Formula & Space group & Case & Theory & Remark & Result \\
\hline
HfN (10-10) surface & P6$_3$/mmc, No. 194 & 10.8 Å film & rev-vdW-DF2 & doubtful: it includes the strain energy of another functional's geometry & surface formation energy 2.5 J m-2 \\
CdPbTe$_2$ & R-3m, No. 166 & I at the Te position, 1 in 14 & GGA-PBE & - & a 4.509 Å; unit-cell edge length c 22.01 Å; mean distance between the dopant and its 6 nearest neighbours 3.365 Å; per-atom volume change ΔV/V$_0$ 1.167 % \\
SnBi & I-4m2 & (100) surface, 18.6 Å film & GGA-PBE & - & workfunction 4.0 eV \\
Ga$_2$PSb (11-20) surface & R3m, No. 160 & 8.3 Å film & PBE+D4 & - & calculated minimum vertical band gap 1.070 eV \\